Simulation summary

Calculations on Cd4OS3 [Pmn21, No. 31] (+1.5% [100] uniaxial strain) with DFT-r2SCAN yield a mh* (harmonic average over directions) of 0.431 m_e, an elastic strain energy of 0.731 meV atom⁻¹ and a uniaxial stress (tension positive) of 0.712 GPa.